Simulation summary

We ran r2SCAN on Zr2AlC MAX phase in P63/mmc, #194 and found that its net magnetization is 0.00 Bohr magnetons per atom.

When monoclinic Ga15P5Se11 in Cm, #8 is calculated with r2SCAN+rVV10, the net magnetization is 0.00 Bohr magnetons per atom.

When rhombohedral Sr2MgCdSn4O12 in R3, #146 is calculated with HSE06, the net magnetization is 0.00 Bohr magnetons per atom.

When monoclinic MgPdCu2AuBi in Cm, #8 is calculated with r2SCAN, the net magnetization is 0.00 Bohr magnetons per atom.

We ran r2SCAN on rhombohedral Na3Mg6Al(PO4)6 in R-3c, #167 and found that its net magnetization is 0.00 Bohr magnetons per atom.

We ran HSE06 on monoclinic Sr2Cu7O9 in P2/m, #10 and found that its net magnetization is 0.00 Bohr magnetons per atom.

We ran r2SCAN+D3 on LiBe5NOF12 in C2 and found that its net magnetization is 0.00 Bohr magnetons per atom.

When monoclinic BaAuSbTe3 in P21/c, #14 is calculated with r2SCAN, the net magnetization is 0.00 Bohr magnetons per atom.

When FeCo4Ni in P-6 is calculated with r2SCAN, the net magnetization is 1.73 Bohr magnetons per atom.

We ran r2SCAN+rVV10 on ZrF4·3H2O in P-1 and found that its net magnetization is 0.00 Bohr magnetons per atom.

When orthorhombic KAgF3 in Pnma, #62 is calculated with HSE06, the net magnetization is 0.00 Bohr magnetons per atom.

We ran r2SCAN on Cs3Al3OSe5 in P-1 and found that its net magnetization is 0.00 Bohr magnetons per atom.

When trigonal Ag2Mo3Te6 in P-31m, #162 is calculated with r2SCAN+rVV10, the net magnetization is 0.00 Bohr magnetons per atom.

When tetragonal HfBi in P4/nmm, #129 is calculated with r2SCAN+D4, the net magnetization is 0.00 Bohr magnetons per atom.

We ran PBEsol on monoclinic La2Nb12W3O37 in C2/m, #12 and found that its net magnetization is 0.00 Bohr magnetons per atom.

When rhombohedral YInSe3 in R3m, #160 is calculated with r2SCAN+rVV10, the net magnetization is 0.00 Bohr magnetons per atom.

When tetragonal MgHgS2 in P-4m2, #115 is calculated with HSE06, the net magnetization is 0.00 Bohr magnetons per atom.

We ran r2SCAN on tetragonal KCo2As2 in I4/mmm, #139 and found that its net magnetization is 0.00 Bohr magnetons per atom.

We ran r2SCAN on CoSbTe in Pmn21 and found that its net magnetization is 0.00 Bohr magnetons per atom.

We ran r2SCAN+rVV10 on rhombohedral Zn2Ge3Te5 in R3m, #160 and found that its net magnetization is 0.00 Bohr magnetons per atom.

We ran r2SCAN+rVV10 on PtSiS in Pca21 and found that its net magnetization is 0.00 Bohr magnetons per atom.

We ran r2SCAN on Ca2Th3P4 in R-3m and found that its net magnetization is 0.00 Bohr magnetons per atom.

We ran r2SCAN+U on brannerite-type MgV2O6 and found that its net magnetization is 0.00 Bohr magnetons per atom.

When rhombohedral Sc2GeSe in R-3m, #166 is calculated with r2SCAN, the net magnetization is 0.00 Bohr magnetons per atom.